Calculations on monoclinic AlGaCaSe2S2 (P2_1) ((010) in-plane biaxial strain of +1.6%, no out-of-plane cell relaxation) with r²SCAN yield a static permittivity of 9.7.

With HSE06, we obtain for Mo2Sn3Si (Fmm2) a calculated band gap of 0.00 eV.

Calculations on orthorhombic HgPt3O6 (Cmmm) with r²SCAN yield a density of 12.27 g/cm³, a mean distance to the nearest neighbour of 2.038 Å, a lattice constant a of 7.283 Å, a lattice constant b of 10.36 Å, a lattice constant c of 3.165 Å and a mean distance from the Hg site to its 8 nearest neighbours of 2.459 Å. In the lab, HgPt3O6 (phase not stated) shows a density of 12.33 g/cm³ (pycnometry).

With PBEsol, we obtain for rhombohedral NiAlPr2O6 (R-3) an energy of formation of -2.77 eV/atom.

Calculations on InPO4 (I41/amd) with HSE03 yield a calculated smallest direct gap of 4.866 eV.

Calculations on Sr2LaTaO6 (C2/m) (on the lattice of Ba2LaTaO6) with DD-r2SCANH yield a calculated smallest direct gap of 6.297 eV.

With r²SCAN, we obtain for tetragonal AgScS2 (P-42_1m) (using the ScAgSe2 cell parameters) a mean distance to the nearest neighbour of 2.619 Å and a mean distance from the S site to its 5 nearest neighbours of 2.698 Å.

Calculations on trigonal Al2Pt2CaMg (P-3m1) with r2SCAN+rVV10 yield an energy of formation of -0.94 eV/atom.

With HSEsol, we obtain for monoclinic ordered Ga0.25In0.75As (P2/m) a volume of 21.6 Å³/atom.

Calculations on tetragonal CuAg2Mg (I4/mmm) ((110) in-plane biaxial strain of +2.4%) with r²SCAN yield a strain normal to the (110) plane of -1.878 %.

With r²SCAN, we obtain for rhombohedral GaIn3Mg2O8 (R-3m) ((11-20) in-plane biaxial strain of -2.4%) a lowest optical phonon at the zone centre (negative if imaginary) of 86.66 cm⁻¹, a mean electronic relative permittivity of 3.611 and a long-wavelength refractive index (mean over directions) of 1.900.

Calculations on monoclinic NbGaO4 (C2/m) ((001) in-plane biaxial strain of +1.5%, no out-of-plane cell relaxation) with r²SCAN yield an energy relative to the unstrained cell of 7.445 meV/atom and a mean in-plane stress, positive in tension of 6.152 GPa.